Tl₂CeP₂S₇ (P2₁/c, #14), geometry optimized at the r²SCAN+rVV10 level
functional: HSE
computed Eg^dir: 3.13 eV